DFT results

Calculations on cubic Mn6FePd (Pm-3, #200) with r2SCAN (remark: not the ground state) yield a magnetic moment of 3.32 Bohr magnetons per atom.